Calculated properties

| formula | space group | theory | result |
|---|---|---|---|
| Pt2InSe3 | P-3m1 | r²SCAN+rVV10 | bulk modulus B0 64 GPa |
| GaAl3P4 | P3m1 | r²SCAN+rVV10 | cell volume per atom 20 Å^3/atom |